Iridium replacing aluminum (Ir_{Al}) in indium aluminum phosphide InAl3P4 in P-43m, cubic (ordered alloy) was studied in r²SCAN, where its Bader charge of the Ir atom (defect charge +2) equals -0.13 e and its Bader charge of the Ir atom (defect charge +1) equals -0.12 e.